Simulation summary

H/Ge(110) surface, H-covered everywhere but the reaction site, reaction Si3H8(g) → Si3H7* + H* (dissociative adsorption) at two bonded surface atoms (bare Ge and bare Ge), lateral cell area of 1.36 nm²; r2SCAN+rVV10; d(Si–Ge) at the TS (bond formed): 2.88 Å; d(H–Ge) at the TS (bond formed): 1.70 Å; transition-state interatomic distance of the Si–H bond broken in the reaction: 1.73 Å; lower bound on the size of the imaginary frequency along the reaction coordinate at the TS: 252 cm-1